Computed values

Formula  Space group  Theory  Result
Mg6 S8 Sn1  Fm-3m, #225  PET-MAD-S 1.6 (machine-learned potential)  Hill-averaged shear modulus G_H 46.23 GPa; E_VRH 112.9 GPa; second-order elastic constant C11 125.3 GPa; second-order elastic constant C12 38.40 GPa; second-order elastic constant C44 48.18 GPa; Hill-averaged Poisson ratio 0.221
Co4 Pt1  Immm, #71  PET-OMat-S (machine-learned potential)  Hill-averaged shear modulus G_H 91.94 GPa; E_VRH 232.9 GPa; Hill-averaged Poisson ratio 0.267; longitudinal acoustic velocity (polycrystalline average) 4.913 km/s; shear sound speed (polycrystalline) 2.772 km/s; θ_D from elastic constants 401.4 K